Simulation summary

Q: What does r²SCAN+rVV10 give for the reaction Si-O + H2 → Si-H + H-O of one molecule with one Si-O bond in amorphous ZrSiO4 (at one 1.65 Å bond picked as typical, with the attacked Si bonded to 4 O, and the leaving O to 1 Si and 2 Zr at angles of 98° and 139° to the bond) (remark: a learned potential made the glass)?
A: The zero-point correction to the energy of the molecule beside the bond before it reacts (relative to the free gas and the empty glass) is 0.16 eV.

Task: estimate the r²SCAN+rVV10 result for the reaction Si-O + NH3 → Si-NH2 + H-O of one molecule with one Si-O bond in compacted SiO2 glass (one representative site, d(Si–O) = 1.61 Å, ∠Si–O–Si = 148°, attacked Si bound to 4 O, leaving O to 2 Si) (remark: the glass is a bond-switching model).
Answer: zero-point correction to the energy of the molecule beside the bond before it reacts (relative to the free gas and the empty glass) 0.07 eV